First-principles data

LiTaOF₄ in P4/n, no. 85 by DFT-r2SCAN => net moment 0.00 μB/atom
CsCaHCl₂ in P4/mmm, no. 123 by r2SCAN+rVV10 => energy of formation -1.98 eV/atom
Li₂Rh in P3̄m1, no. 164 by DFT-PBE => energy of formation -0.02 eV/atom
PdHf₂Se₆ in C2/m, no. 12 by r2SCAN+rVV10 => energy of formation -0.99 eV/atom
YRh3H in Pm-3m by phonons alone in r2SCAN, at 300 K => mean free path of electrons at 300 K in r2SCAN 4.9 nm
Sr₃CoN₃ in P6₃/m, no. 176 by DFT-HSE06 => calculated band gap 1.14 eV
Dy₂Hg₂Sn in P4/mbm, no. 127 by DFT-PBEsol (remark: 4f levels left out) => calculated band gap 0.00 eV
Tl₂Pb₅F₁₂ in I4/mmm, no. 139 by DD-r2SCANH with spin-orbit coupling => excess of the least direct gap over the band gap by DD-r2SCANH 0.85 eV